Calculated properties

## the gas-phase reaction OCHNCO → NHCO + CO
rev-vdW-DF2//PBE0-D3(BJ) results
remark: the same calculation in ωB97M-V missed its lab check on main-group barriers
ΔH‡ at 298 K for one step: 209.9 kJ mol⁻¹

## the gas-phase ligand exchange Ni(CH2CHCH2)2 + Si2H6 → NiH(CH2CHCH2) + CH2CHCH2SiH2SiH3
r²SCAN-D4//ωB97X-D3(BJ) results
remark: not checked against measurements; the saddle lies below the separated products
activation enthalpy ΔH‡ at 298 K for the singlet pathway from isolated reactants: 49.2 kJ mol⁻¹

## gas-phase reaction Al(C2H5)2F → AlH(C2H5)F + C2H4
optB88-vdW//PBE0-D3(BJ) results
remark: the same calculation in ωB97M-V missed its lab check on main-group barriers
ΔH‡ at 298 K for one step: 120.0 kJ mol⁻¹

## silylation channel of the gas-phase AlCl3 + SiHCl3 reaction leading to Al(SiCl3)Cl2 + HCl
PW6B95-D3(BJ)//ωB97X-D3(BJ) results
remark: not checked against measurements
activation enthalpy ΔH‡ at 298 K for the singlet pathway from isolated reactants: 153.5 kJ mol⁻¹

## gas-phase reaction between MoF6 and SiCl2 yielding the insertion product Mo(SiCl2F)F5
PW6B95-D3(BJ)//ωB97X-D3(BJ) results
remark: the same calculation in ωB97M-V missed its lab check on activation energies
activation enthalpy ΔH‡ at 298 K for the singlet pathway from isolated reactants: 29.8 kJ mol⁻¹

## gas-phase reaction Al(N(CH3)2)3 → AlH(N(CH3)2)2 + CH3NCH2
optB88-vdW//PBE0-D3(BJ) results
remark: the same calculation in ωB97M-V missed its lab check on main-group barriers
ΔH‡ at 298 K for one step: 157.6 kJ mol⁻¹

## gas-phase reaction Al(CH3CH(CH3)O)(CH3)2 + HOSiH2OSiH2OH → Al(OSiH2OSiH2OH)(CH3)2 + CH3CH(CH3)OH, path: proton relay through the neighboring OH; second reactant: a molecular model of a pair of neighbouring silanols; surface modeled: silica
r²SCAN-D4//ωB97X-D3(BJ) results
remark: not checked against measurements; the saddle lies below the separated products; the direct proton transfer may be lower
activation enthalpy ΔH‡ at 298 K for the singlet pathway from isolated reactants: -123.7 kJ mol⁻¹

## gas-phase reaction between ZrF4 and atomic H yielding ZrF3 and HF by abstraction
r²SCAN-D4//ωB97X-D3(BJ) results
remark: the same calculation in ωB97M-V missed its lab check on activation energies; the saddle lies below the separated products
Δ‡H at 298 K (doublet PES, referenced to separated reactants): 71.4 kJ mol⁻¹